- EuTiN2 in Pmmn, #59: DFT-r2SCAN ΔH_f -1.66 eV per atom
- CsCoAuAs in P4/nmm, #129: DFT-r2SCAN net magnetization 0.00 μB/atom